HSE06 gives a Cd-on-Mg substitution (Cd_Mg) (next to 4 Au, 4 Ir and 6 Mg) in tetragonal Mg3IrAu2 (#123) (1/12 substitution) an average DOS within approximately ±0.4 eV of the Fermi level of 0.227 states/eV per atom.
PBEsol gives monoclinic Be2Si2NAs3 (#5) a V/N of 15.5 Å3/atom.
r2SCAN predicts that orthorhombic Mo3WRu10Cu2 (#44) has a V/N of 13.8 Å3/atom.
PBEsol gives rhombohedral CaLa2Ir (#160) a cell length a of 4.157 Å and a cell parameter along the c axis of 28.53 Å.
BLYP+U+SOC predicts that trigonal U3O8 (#162) has a largest atomic spin magnetic moment of 0.709 μ_B and a maximum on-site orbital magnetic moment (absolute value) of 1.124 μ_B.
LDA predicts that Ru substituting for Zr in orthorhombic CaZrO3 (Pnma) (1 in 8) has a total spin magnetic moment of the cell of 2 μ_B and a largest atomic spin magnetic moment of 1.308 μ_B.
HSE06 predicts that a tetragonal CoNi3Cu2(110) slab (#99) (5.2 Å thick layer) (remark: doubtful) has an average DOS within approximately ±0.2 eV of the Fermi level of 0.252 states/eV per atom and a spin polarization near the Fermi level of -3.61 %.
PBEsol predicts that an Au-on-Al substitution (Au_Al) in trigonal Co2AlSi2 (#164) (1/6 substitution) has a substitution energy E_sub of 2.22 eV.
rev-vdW-DF2 gives Sn3GeSe4S4 (P1) a V/N of 28.5 Å3/atom.
PBEsol gives a Nb-on-Bi substitution (Nb_Bi) in anti-ThCr2Si2-type La2BiO2 (1/5 substitution) an average DOS within approximately ±0.4 eV of the Fermi level of 0.386 states/eV per atom.
HSE06 gives the (100) surface of HfGeO4 (P4/nbm) (7.6 Å film) a surface energy σ of 0.96 J/m2.
PBEsol predicts that trigonal Pt2AgS3 (#164) has an E_f of -0.36 eV atom⁻¹.
revM06 gives orthorhombic LiSH (#40) a calculated bandgap of 6.18 eV.
Experiment gives bulk HgSe (F-43m) a band gap of 0.0 eV (zero-gap material). PBEsol gives an orthorhombic HgSe(100) slab (#59) (10.8 Å thick layer) a calculated min. direct gap of 0.556 eV.
rVV10 gives a free-standing 2D crystal of monoclinic Bi3SbGa2Te9 (#8) (1 ML) an energy of cleavage of 0.40 J/m2.
HSE06 gives an orthorhombic TiRhSi(100) slab (#62) (12.4 Å thick layer) an average DOS within approximately ±0.2 eV of the Fermi level of 0.452 states/eV per atom.
r2SCAN+D3(BJ)-ATM gives a trigonal Mg3RhAg2(10-10) slab (#164) (7.8 Å thick layer) an electron work function of 3.83 eV.
PBEsol predicts that monoclinic Zr2Co2Zn (#12) (remark: doubtful: it relaxed to a cell whose proportions differ from the given one's by over 8%) has a V/N of 15.2 Å3/atom.
r2SCAN gives an Ag-on-Zn substitution (Ag_Zn) in cubic WZn6 (#225) (1/24 substitution) an average DOS within approximately ±0.4 eV of the Fermi level of 0.545 states/eV per atom.
r2SCAN gives a hexagonal SrAu2In(10-10) slab (#194) (8.3 Å thick layer) a surface energy σ of 0.86 J/m2.
r2SCAN predicts that monoclinic Hf6O (#12) has an average DOS within approximately ±0.4 eV of the Fermi level of 0.568 states/eV per atom.
AM05 predicts that a L12 FePd3(311) slab (4.6 Å thick layer) has an average DOS within approximately ±0.2 eV of the Fermi level of 0.701 states/eV per atom and a largest atomic spin magnetic moment of 3.454 μ_B.
r2SCAN predicts that a tetragonal Ti3MoCu2(101) slab (#123) (11.8 Å thick layer) has an electron work function of 4.04 eV.
revTPSS gives rhombohedral La3In3Sc2O12 (#146) a calculated bandgap of 2.54 eV.